Simulation summary

We ran DFT-PBEsol on Heusler InNi$_{2}$Mg and found that its density of states at the Fermi level is 0.580 states/eV per atom and its mean Fermi velocity is 5.990 10⁵ m/s.
We ran DFT-PBEsol on trigonal intermetallic NiZnSn$_{2}$ [P-3m1] (-2% biaxial strain in the (0001) plane) and found that its density of states at the Fermi level is 0.380 states/eV per atom, its mean Fermi velocity is 9.019 10⁵ m/s and its mean in-plane stress, positive in tension is -3.756 GPa.
When tetragonal intermetallic TiCoCu$_{2}$ [P4mm] (at 6 GPa) is calculated with DFT-PBEsol, the density of states at the Fermi level is 0.453 states/eV per atom.
We ran DFT-PBEsol on monoclinic intermetallic Fe$_{4}$Ni [C2/m] and found that its density of states at the Fermi level is 0.883 states/eV per atom, its spin polarisation near the Fermi level is -25.50 % and its largest spin moment on one atom is 2.474 μB.